DFT results

When C15 HfMo2(111) on a hexagonal Ru(0001) substrate is calculated with r2SCAN+rVV10, the work of separation is 5.54 J/m², the shortest distance across is 2.63 Å and the contact potential is -0.445 eV. We ran r2SCAN+rVV10 on tetragonal Ag2BaGeS4(001) on a rock-salt KI(100) substrate and found that its work of separation is 0.376 J/m², its shortest distance across is 3.05 Å and its interface dipole is 1.23 eV. When fcc Pt(100) on a L12 NbRh3(100) substrate, fit 2 is calculated with r2SCAN+rVV10, the work of separation is 6.75 J/m², the shortest distance across is 2.73 Å and the contact potential is 0.897 eV. When fcc Au(111) on a ferroelectric orthorhombic ZrO2(110) substrate, fit 2 is calculated with r2SCAN+rVV10 (remark: this method failed a lab check: work of separation), the work of separation is 1.06 J/m².